Computed values

Formula	System	Method	a_iso(¹⁴N) [MHz]	¹⁴N anisotropic hyperfine constant b (A∥ = a + 2b) [MHz]	CQ(¹⁴N) [MHz]	Spin density integrated over the atom's Voronoi cell [electrons]
aluminium nitride	Ti_Al–Ge_Al pair, charge +1, spin 1/2, about Cs symmetry, nucleus: N with 3 Al at 1.85 to 1.89 Å and 1 Ti at 2.03 Å, 2.03 Å from the atom with the most spin	PBEsol on HSE06 geometries	-1.54	1.56	0.40	0.035